Within r²SCAN, Hf5Co6Zn (No. 71) is found to have a Fermi-level density of states g(EF) in the presence of SOC of 0.31 per eV per atom and a SOC-corrected cohesive energy of 5.30 eV/atom. Within r2SCAN+rVV10, C28H24Cl2CuN16O8 (No. 2) is found to have a mean Cu Bader volume of 9.9 Å^3, a mean C Bader volume of 9.7 Å^3, a mean O Bader volume of 16.8 Å^3, a mean N Bader volume of 13.2 Å^3, a mean H Bader volume of 5.7 Å^3 and a mean Cl Bader volume of 5.4 Å^3. Within HSE, Ra2BiScO6 (No. 225) is found to have a theoretical band gap of 3.15 eV. SrRhSn3 (No. 107) was studied in r²SCAN, where its modulus of rigidity (G) equals 25.3 GPa, its modulus of elasticity equals 67.9 GPa, its Poisson's ratio (μ) equals 0.34, its theoretical density equals 7.07 g/cm3, its bulk modulus −V(∂P/∂V) equals 70.3 GPa and its universal anisotropy factor AU equals 0.12. Within r²SCAN, PdCuAu (Cmcm) is found to have an ωp of 6.49 eV, a vF,rms of 8.94 ×10⁵ m/s, a bulk resistivity × electron mean free path of 10.6 ×10⁻¹⁶ Ω m², a minimum plasma frequency of 6.11 eV, a maximum plasma frequency of 6.90 eV and a ρ × λ (best axis) of 8.67 ×10⁻¹⁶ Ω m². Mg2AuZn3 (Fmmm) was studied in r²SCAN, where its cell volume per atom equals 16.7 Å³/atom. Within r²SCAN, Mg4Ag5 (Immm) is found to have an absorptive part of the interband relative permittivity at 0.5 eV of 108, an absorptive part of the interband relative permittivity at 0.75 eV of 36, an absorptive part of the interband relative permittivity at 1 eV of 14, an absorptive part of the interband relative permittivity at 1.25 eV of 7.5, an absorptive part of the interband relative permittivity at 1.5 eV of 5.6 and an absorptive part of the interband relative permittivity at 2 eV of 9.4. La2SeS (R-3m) was studied in r2SCAN+rVV10, where its modulus of rigidity (G) equals 39.6 GPa, its modulus of elasticity equals 102 GPa, its Poisson's ratio (μ) equals 0.29, its theoretical density equals 6.05 g/cm3, its bulk modulus −V(∂P/∂V) equals 80.2 GPa and its universal anisotropy factor AU equals 2.6.